Formula; Theory; Remark; Result
BH2F(ads) → BH2(ads) + F(ads) on the Mo(321) surface; optB88-vdW//rev-vdW-DF2; the same calculation in rev-vdW-DF2 missed its lab check; "ETS − EIS, with the adsorbed reactant as initial state 0.24 eV; ETS relative to the gas-phase reactant -1.63 eV"
CHCHCHCH(ads) → CHCHCHC(ads) + H(ads) on the Ru(0001) surface; RPBE//rev-vdW-DF2; -; ETS − EIS, with the adsorbed reactant as initial state 0.25 eV
elementary step SiF(CH3)2* + * → SiFCH3* + CH3* on Ir(111); r2SCAN+rVV10//rev-vdW-DF2; the same calculation in rev-vdW-DF2 missed its lab check; ETS − EIS, with the adsorbed reactant as initial state 0.20 eV
MoNF4* dissociation to MoF4* and N* on β-Mo2N(001) (Mo/N termination); RPBE//rev-vdW-DF2; -; ETS − EIS, with the adsorbed reactant as initial state 1.80 eV